DFT results

compound	space group	case	method	remark	formation energy ΔE_f with the Fermi level at the center of the bandgap [eV]
Na6MgS4	P63mc	missing Mg atom, in the growth that favours it most	r²SCAN with HSE06 band edges	further charges may be stable	1.49
CaGeSiO5	C2/c	missing O atom, site 8f at 0.19 0.43 0.91, in the growth that favours it most	r²SCAN with HSE06 band edges	-	1.39